{"formula": "Cl* + H2O* → OH* + HCl* on Si-terminated tetragonal MoSi2(112)", "xc": "rev-vdW-DF2", "remark": "not checked against measurements", "reaction energy with each species adsorbed separately [eV]": 0.33}
{"formula": "hydroxylated monoclinic ZrO2(-111) with 4.5 bridging OH nm⁻²", "case": "reaction HfCp2Me2 → Hf(C5H5)2Me* + Me* (HfCp2Me2 = bis(cyclopentadienyl)dimethylhafnium), lateral cell area: 1.33 nm²", "xc": "rev-vdW-DF2//r2SCAN+rVV10", "remark": "not checked against measurements", "reaction energy with the products still adsorbed and the surface annealed, referenced to the separated reactants [eV]": -0.98}
{"formula": "Ge(100)-(2×1), with one H on each dimer atom", "case": "reaction Ge-H* + GeH4 → Ge-GeH3* + H2, 1.28 nm² cell", "xc": "ωB97M-V//r2SCAN+rVV10", "remark": "not checked against measurements; other bonds change too", "reaction energy before product desorption, relative to the separated reactants [eV]": -0.43, "net reaction energy with reactants and products at infinite separation [eV]": -0.39, "E_des of the gaseous product [eV]": 0.05}
{"formula": "wurtzite CoO(0001) with 5.7 bridging OH per nm² (a model of native cobalt oxide)", "case": "reaction OH* + EtOH → OEt* + H2O (EtOH = ethanol), lateral cell area: 1.40 nm²", "xc": "optB88-vdW//r2SCAN+rVV10", "remark": "not checked against measurements; this method nearly closes the oxide's gap", "reaction energy before product desorption, relative to the separated reactants [eV]": -1.36, "net reaction energy with reactants and products at infinite separation [eV]": 0.07, "energy of the separated products relative to the separated reactants, with surface annealing [eV]": -0.21, "E_des of the gaseous product [eV]": 1.43}